Simulation summary

At the HSE06@PBE level, GeSiO4 (space group C2) (on the lattice of SnSiO4) shows a theoretical minimum direct band gap of 5.694 eV.